| compound | system | method | remark | nearest-neighbor distance of Ge [Å] |
|---|---|---|---|---|
| interstitial Ge in amorphous ZrO2 | charge state +2, averaged over the lowest-energy site in each cell | DFT-r2SCAN | this method missed its lab check; a learned potential made the glass | 1.87 |
| a-SiOC with 9% C and no H, with a single Ge interstitial | charge state +2, averaged over the lowest-energy site in each cell | DFT-r2SCAN | this method missed its lab check; the glass is a bond-switching model | 1.77 |